1. Gd2Zn17 (R-3m, no. 166): DFT-r2SCAN colour CIELAB (L*) 82, colour CIELAB (a*) 0.00, colour CIELAB (b*) -3, colour CIELAB (C*) 3
2. La6NiRu2Cl3 (C2/m, no. 12): r2SCAN+rVV10 formation energy -1.2 eV/atom
3. TlCuGaF6 (C2): DFT-HSE06 theoretical least direct gap 4.15 eV, theoretical band gap with spin-orbit coupling 4.11 eV
4. Ti2W (P-3m1, no. 164): DFT-r2SCAN wavelength (dip in reflectance) 480 nm, reflectance (dip in reflectance) 45 %